DFT results

- SiC (carborundum) (P63mc, no. 186), He interstitial at the C-core 90° basal Shockley partial dislocation, 4H polytype, Burgers vector 1/3⟨1-100⟩, line along ⟨11-20⟩, glide plane (0001), core structure: glide set, with the single-period reconstruction, one defect per 12.3 Å of line: HSE06 on r2SCAN geometries (remark: not checked against measurements) stable q (core site, EF − EV = Eg/2) 0.00 e, most stable charge state in the bulk with the Fermi level at mid-gap 0.00 e